Within revPBE+D3, spessartine (Mn₃Al₂Si₃O₁₂) (remark: D3 may have made this false) is found to have a formation energy of -2.45 eV/atom. In experiments on Mn3Al2Si3O12 (Ia-3d), the formation enthalpy is -5693.6 kJ/mol (spessartine, 298 K).